DFT results

Task: estimate the scalar-relativistic r2SCAN result for an isolated neutral Ga–Xe atom pair (lowest-lying electronic state obtained).
Answer: splitting between the two lowest-energy electron configurations found (R = 1 Å) 0.97 eV, splitting between the two lowest-energy electron configurations found (R = 3 Å) 0.81 eV and splitting between the two lowest-energy electron configurations found (R = 3.25 Å) 0.51 eV

Task: estimate the scalar-relativistic r2SCAN result for an isolated pair of neutral S and Ba atoms (lowest electronic state found).
Answer: splitting between the two lowest-energy electron configurations found (R = 0.3 Å) 0.32 eV, splitting between the two lowest-energy electron configurations found (R = 0.35 Å) 1 eV, splitting between the two lowest-energy electron configurations found (R = 0.45 Å) 0.18 eV, splitting between the two lowest-energy electron configurations found (R = 0.5 Å) 0.95 eV, splitting between the two lowest-energy electron configurations found (R = 0.9 Å) 0.09 eV and splitting between the two lowest-energy electron configurations found (R = 1 Å) 0.68 eV

Task: estimate the scalar-relativistic r2SCAN result for an isolated neutral Ga–Zr atom pair (lowest-lying electronic state obtained).
Answer: splitting between the two lowest-energy electron configurations found (R = 0.3 Å) 0.17 eV, splitting between the two lowest-energy electron configurations found (R = 0.35 Å) 0.19 eV, splitting between the two lowest-energy electron configurations found (R = 0.4 Å) 0.02 eV, splitting between the two lowest-energy electron configurations found (R = 0.45 Å) 0.95 eV, splitting between the two lowest-energy electron configurations found (R = 0.6 Å) 0.45 eV and splitting between the two lowest-energy electron configurations found (R = 0.7 Å) 0.38 eV

Q: What does scalar-relativistic r2SCAN give for an isolated pair of neutral Se and Kr atoms (lowest electronic state found)?
A: The splitting between the two lowest-energy electron configurations found (R = 2.4 Å) is 0.21 eV, the splitting between the two lowest-energy electron configurations found (R = 2.6 Å) is 0.48 eV, the splitting between the two lowest-energy electron configurations found (R = 2.8 Å) is 0.68 eV, the splitting between the two lowest-energy electron configurations found (R = 3 Å) is 0.41 eV, the splitting between the two lowest-energy electron configurations found (R = 3.25 Å) is 0.21 eV and the splitting between the two lowest-energy electron configurations found (R = 3.5 Å) is 0.10 eV.

Q: What does scalar-relativistic r2SCAN give for an isolated pair of neutral Ca and Cu atoms (lowest electronic state found)?
A: The splitting between the two lowest-energy electron configurations found (R = 2 Å) is 0.76 eV.

Task: estimate the scalar-relativistic r2SCAN result for an isolated neutral F–Zn atom pair (lowest-lying electronic state obtained).
Answer: splitting between the two lowest-energy electron configurations found (R = 0.15 Å) 0.33 eV, splitting between the two lowest-energy electron configurations found (R = 0.2 Å) 0.80 eV, splitting between the two lowest-energy electron configurations found (R = 0.25 Å) 0.88 eV, splitting between the two lowest-energy electron configurations found (R = 0.6 Å) 0.87 eV and splitting between the two lowest-energy electron configurations found (R = 0.7 Å) 0.03 eV

Task: estimate the scalar-relativistic r2SCAN result for an isolated neutral Be–Pb atom pair (lowest-lying electronic state obtained).
Answer: splitting between the two lowest-energy electron configurations found (R = 1.2 Å) 0.31 eV, splitting between the two lowest-energy electron configurations found (R = 1.3 Å) 0.18 eV, splitting between the two lowest-energy electron configurations found (R = 1.4 Å) 0.04 eV, splitting between the two lowest-energy electron configurations found (R = 1.5 Å) 0.31 eV, splitting between the two lowest-energy electron configurations found (R = 1.6 Å) 0.59 eV and splitting between the two lowest-energy electron configurations found (R = 2 Å) 0.99 eV

Q: What does scalar-relativistic r2SCAN give for an isolated neutral K–Y atom pair (lowest-lying electronic state obtained)?
A: The splitting between the two lowest-energy electron configurations found (R = 0.6 Å) is 0.27 eV, the splitting between the two lowest-energy electron configurations found (R = 0.7 Å) is 0.57 eV, the splitting between the two lowest-energy electron configurations found (R = 0.8 Å) is 0.87 eV, the splitting between the two lowest-energy electron configurations found (R = 0.9 Å) is 0.15 eV, the splitting between the two lowest-energy electron configurations found (R = 1 Å) is 0.01 eV and the splitting between the two lowest-energy electron configurations found (R = 1.1 Å) is 0.18 eV.

Q: What does scalar-relativistic r2SCAN give for an isolated pair of neutral Ba and Re atoms (lowest electronic state found)?
A: The splitting between the two lowest-energy electron configurations found (R = 0.4 Å) is 0.74 eV, the splitting between the two lowest-energy electron configurations found (R = 0.7 Å) is 0.06 eV, the splitting between the two lowest-energy electron configurations found (R = 0.8 Å) is 0.75 eV, the splitting between the two lowest-energy electron configurations found (R = 0.9 Å) is 0.98 eV, the splitting between the two lowest-energy electron configurations found (R = 1.2 Å) is 0.59 eV and the splitting between the two lowest-energy electron configurations found (R = 1.3 Å) is 0.83 eV.

Task: estimate the scalar-relativistic r2SCAN result for an isolated neutral Sr–Cd atom pair (lowest-lying electronic state obtained).
Answer: splitting between the two lowest-energy electron configurations found (R = 0.7 Å) 0.64 eV, splitting between the two lowest-energy electron configurations found (R = 1.3 Å) 0.97 eV, splitting between the two lowest-energy electron configurations found (R = 1.4 Å) 0.77 eV, splitting between the two lowest-energy electron configurations found (R = 1.5 Å) 0.59 eV, splitting between the two lowest-energy electron configurations found (R = 1.6 Å) 0.43 eV and splitting between the two lowest-energy electron configurations found (R = 1.8 Å) 0.15 eV

Task: estimate the scalar-relativistic r2SCAN result for an isolated neutral Al–Zn atom pair (lowest-lying electronic state obtained).
Answer: splitting between the two lowest-energy electron configurations found (R = 1.5 Å) 0.21 eV, splitting between the two lowest-energy electron configurations found (R = 1.6 Å) 0.02 eV, splitting between the two lowest-energy electron configurations found (R = 1.8 Å) 0.46 eV, splitting between the two lowest-energy electron configurations found (R = 2 Å) 0.86 eV, splitting between the two lowest-energy electron configurations found (R = 2.2 Å) 0.98 eV and splitting between the two lowest-energy electron configurations found (R = 2.4 Å) 0.71 eV

Q: What does scalar-relativistic r2SCAN give for an isolated pair of neutral Mg and Tc atoms (lowest electronic state found)?
A: The splitting between the two lowest-energy electron configurations found (R = 0.2 Å) is 0.79 eV, the splitting between the two lowest-energy electron configurations found (R = 0.25 Å) is 0.78 eV, the splitting between the two lowest-energy electron configurations found (R = 0.6 Å) is 0.14 eV, the splitting between the two lowest-energy electron configurations found (R = 0.7 Å) is 0.54 eV, the splitting between the two lowest-energy electron configurations found (R = 0.8 Å) is 0.49 eV and the splitting between the two lowest-energy electron configurations found (R = 0.9 Å) is 0.44 eV.

Q: What does scalar-relativistic r2SCAN give for an isolated neutral In–Tl atom pair (lowest-lying electronic state obtained)?
A: The splitting between the two lowest-energy electron configurations found (R = 0.4 Å) is 0.03 eV, the splitting between the two lowest-energy electron configurations found (R = 0.6 Å) is 0.32 eV, the splitting between the two lowest-energy electron configurations found (R = 1.2 Å) is 0.85 eV, the splitting between the two lowest-energy electron configurations found (R = 1.3 Å) is 0.41 eV, the splitting between the two lowest-energy electron configurations found (R = 1.8 Å) is 0.94 eV and the splitting between the two lowest-energy electron configurations found (R = 2 Å) is 0.88 eV.

Q: What does scalar-relativistic r2SCAN give for an isolated neutral Y–Re atom pair (lowest-lying electronic state obtained)?
A: The splitting between the two lowest-energy electron configurations found (R = 2.2 Å) is 0.47 eV.

Q: What does scalar-relativistic r2SCAN give for an isolated neutral Cd–Re atom pair (lowest-lying electronic state obtained)?
A: The splitting between the two lowest-energy electron configurations found (R = 1.8 Å) is 0.28 eV, the splitting between the two lowest-energy electron configurations found (R = 2 Å) is 0.20 eV, the splitting between the two lowest-energy electron configurations found (R = 2.2 Å) is 0.24 eV, the splitting between the two lowest-energy electron configurations found (R = 2.4 Å) is 0.07 eV, the splitting between the two lowest-energy electron configurations found (R = 2.6 Å) is 0.11 eV and the splitting between the two lowest-energy electron configurations found (R = 2.8 Å) is 0.32 eV.

Q: What does scalar-relativistic r2SCAN give for an isolated neutral He–Si atom pair (lowest-lying electronic state obtained)?
A: The splitting between the two lowest-energy electron configurations found (R = 0.05 Å) is 0.99 eV, the splitting between the two lowest-energy electron configurations found (R = 2.2 Å) is 0.63 eV, the splitting between the two lowest-energy electron configurations found (R = 2.4 Å) is 0.39 eV and the splitting between the two lowest-energy electron configurations found (R = 2.6 Å) is 0.24 eV.

Q: What does scalar-relativistic r2SCAN give for an isolated neutral Se–Xe atom pair (lowest-lying electronic state obtained)?
A: The splitting between the two lowest-energy electron configurations found (R = 0.3 Å) is 0.59 eV, the splitting between the two lowest-energy electron configurations found (R = 0.35 Å) is 0.23 eV, the splitting between the two lowest-energy electron configurations found (R = 0.4 Å) is 0.21 eV, the splitting between the two lowest-energy electron configurations found (R = 0.5 Å) is 0.10 eV, the splitting between the two lowest-energy electron configurations found (R = 0.7 Å) is 0.18 eV and the splitting between the two lowest-energy electron configurations found (R = 2.6 Å) is 0.22 eV.

Q: What does scalar-relativistic r2SCAN give for an isolated neutral H–P atom pair (lowest-lying electronic state obtained)?
A: The splitting between the two lowest-energy electron configurations found (R = 0.25 Å) is 0.80 eV and the splitting between the two lowest-energy electron configurations found (R = 0.3 Å) is 0.93 eV.

Q: What does scalar-relativistic r2SCAN give for an isolated neutral Sc–Hf atom pair (lowest-lying electronic state obtained)?
A: The splitting between the two lowest-energy electron configurations found (R = 0.3 Å) is 0.94 eV, the splitting between the two lowest-energy electron configurations found (R = 0.35 Å) is 0.53 eV, the splitting between the two lowest-energy electron configurations found (R = 0.4 Å) is 0.95 eV, the splitting between the two lowest-energy electron configurations found (R = 0.6 Å) is 0.98 eV, the splitting between the two lowest-energy electron configurations found (R = 0.7 Å) is 0.78 eV and the splitting between the two lowest-energy electron configurations found (R = 0.8 Å) is 0.27 eV.

Task: estimate the scalar-relativistic r2SCAN result for an isolated neutral K–As atom pair (lowest-lying electronic state obtained).
Answer: splitting between the two lowest-energy electron configurations found (R = 0.2 Å) 0.96 eV, splitting between the two lowest-energy electron configurations found (R = 0.25 Å) 0.15 eV, splitting between the two lowest-energy electron configurations found (R = 0.3 Å) 0.94 eV, splitting between the two lowest-energy electron configurations found (R = 0.35 Å) 0.94 eV, splitting between the two lowest-energy electron configurations found (R = 0.45 Å) 0.39 eV and splitting between the two lowest-energy electron configurations found (R = 0.5 Å) 0.83 eV

Task: estimate the scalar-relativistic r2SCAN result for an isolated neutral Kr–Xe atom pair (lowest-lying electronic state obtained).
Answer: splitting between the two lowest-energy electron configurations found (R = 0.45 Å) 0.88 eV, splitting between the two lowest-energy electron configurations found (R = 0.5 Å) 0.32 eV, splitting between the two lowest-energy electron configurations found (R = 0.6 Å) 0.74 eV, splitting between the two lowest-energy electron configurations found (R = 0.7 Å) 0.77 eV, splitting between the two lowest-energy electron configurations found (R = 0.8 Å) 0.72 eV and splitting between the two lowest-energy electron configurations found (R = 0.9 Å) 0.68 eV

Task: estimate the scalar-relativistic r2SCAN result for an isolated neutral F–I atom pair (lowest-lying electronic state obtained).
Answer: splitting between the two lowest-energy electron configurations found (R = 0.3 Å) 0.09 eV and splitting between the two lowest-energy electron configurations found (R = 0.7 Å) 0.90 eV

Task: estimate the scalar-relativistic r2SCAN result for an isolated neutral He–Ca atom pair (lowest-lying electronic state obtained).
Answer: splitting between the two lowest-energy electron configurations found (R = 1.3 Å) 0.81 eV, splitting between the two lowest-energy electron configurations found (R = 1.4 Å) 0.79 eV, splitting between the two lowest-energy electron configurations found (R = 1.5 Å) 0.79 eV, splitting between the two lowest-energy electron configurations found (R = 1.6 Å) 0.79 eV, splitting between the two lowest-energy electron configurations found (R = 1.8 Å) 0.83 eV and splitting between the two lowest-energy electron configurations found (R = 2 Å) 0.88 eV

Task: estimate the scalar-relativistic r2SCAN result for an isolated neutral Sn–Hf atom pair (lowest-lying electronic state obtained).
Answer: splitting between the two lowest-energy electron configurations found (R = 0.4 Å) 0.16 eV, splitting between the two lowest-energy electron configurations found (R = 0.45 Å) 0.02 eV, splitting between the two lowest-energy electron configurations found (R = 0.5 Å) 0.32 eV, splitting between the two lowest-energy electron configurations found (R = 0.6 Å) 0.17 eV, splitting between the two lowest-energy electron configurations found (R = 0.7 Å) 0.42 eV and splitting between the two lowest-energy electron configurations found (R = 0.9 Å) 0.01 eV

Q: What does scalar-relativistic r2SCAN give for an isolated neutral C–Nb atom pair (lowest-lying electronic state obtained)?
A: The splitting between the two lowest-energy electron configurations found (R = 0.6 Å) is 0.38 eV, the splitting between the two lowest-energy electron configurations found (R = 0.7 Å) is 0.66 eV, the splitting between the two lowest-energy electron configurations found (R = 0.9 Å) is 0.82 eV, the splitting between the two lowest-energy electron configurations found (R = 1 Å) is 0.21 eV, the splitting between the two lowest-energy electron configurations found (R = 1.1 Å) is 0.96 eV and the splitting between the two lowest-energy electron configurations found (R = 1.3 Å) is 0.57 eV.

Q: What does scalar-relativistic r2SCAN give for an isolated neutral Cl–Ge atom pair (lowest-lying electronic state obtained)?
A: The splitting between the two lowest-energy electron configurations found (R = 0.2 Å) is 0.69 eV, the splitting between the two lowest-energy electron configurations found (R = 0.35 Å) is 0.63 eV, the splitting between the two lowest-energy electron configurations found (R = 0.4 Å) is 0.57 eV, the splitting between the two lowest-energy electron configurations found (R = 0.45 Å) is 0.01 eV, the splitting between the two lowest-energy electron configurations found (R = 0.5 Å) is 0.27 eV and the splitting between the two lowest-energy electron configurations found (R = 0.6 Å) is 0.07 eV.

Q: What does scalar-relativistic r2SCAN give for a single gas-phase pair of neutral Ir atoms (lowest-lying electronic state obtained)?
A: The splitting between the two lowest-energy electron configurations found (R = 2 Å) is 0.41 eV and the splitting between the two lowest-energy electron configurations found (R = 2.2 Å) is 0.22 eV.

Q: What does scalar-relativistic r2SCAN give for an isolated neutral Re–Au atom pair (lowest-lying electronic state obtained)?
A: The splitting between the two lowest-energy electron configurations found (R = 0.5 Å) is 0.28 eV, the splitting between the two lowest-energy electron configurations found (R = 0.6 Å) is 0.28 eV, the splitting between the two lowest-energy electron configurations found (R = 0.7 Å) is 0.19 eV, the splitting between the two lowest-energy electron configurations found (R = 0.8 Å) is 0.50 eV, the splitting between the two lowest-energy electron configurations found (R = 0.9 Å) is 0.39 eV and the splitting between the two lowest-energy electron configurations found (R = 1 Å) is 0.30 eV.

Q: What does scalar-relativistic r2SCAN give for an isolated neutral Zr–La atom pair (lowest-lying electronic state obtained)?
A: The splitting between the two lowest-energy electron configurations found (R = 2 Å) is 0.45 eV, the splitting between the two lowest-energy electron configurations found (R = 2.2 Å) is 0.04 eV and the splitting between the two lowest-energy electron configurations found (R = 2.4 Å) is 0.11 eV.

Q: What does scalar-relativistic r2SCAN give for an isolated neutral Sr–Ru atom pair (lowest-lying electronic state obtained) (remark: the basis may hold a barely bound electron too tightly)?
A: The splitting between the two lowest-energy electron configurations found (R = 0.4 Å) is 0.71 eV.

Q: What does scalar-relativistic r2SCAN give for an isolated neutral Fe–Hf atom pair (lowest-lying electronic state obtained)?
A: The splitting between the two lowest-energy electron configurations found (R = 0.3 Å) is 0.64 eV, the splitting between the two lowest-energy electron configurations found (R = 0.35 Å) is 0.78 eV, the splitting between the two lowest-energy electron configurations found (R = 0.4 Å) is 0.56 eV, the splitting between the two lowest-energy electron configurations found (R = 0.45 Å) is 0.05 eV, the splitting between the two lowest-energy electron configurations found (R = 0.5 Å) is 0.16 eV and the splitting between the two lowest-energy electron configurations found (R = 0.6 Å) is 0.09 eV.

Task: estimate the scalar-relativistic r2SCAN result for an isolated pair of neutral Si and As atoms (lowest electronic state found).
Answer: splitting between the two lowest-energy electron configurations found (R = 0.25 Å) 0.91 eV, splitting between the two lowest-energy electron configurations found (R = 0.4 Å) 0.12 eV, splitting between the two lowest-energy electron configurations found (R = 0.5 Å) 0.71 eV, splitting between the two lowest-energy electron configurations found (R = 0.6 Å) 0.34 eV, splitting between the two lowest-energy electron configurations found (R = 1.8 Å) 0.91 eV and splitting between the two lowest-energy electron configurations found (R = 2 Å) 0.22 eV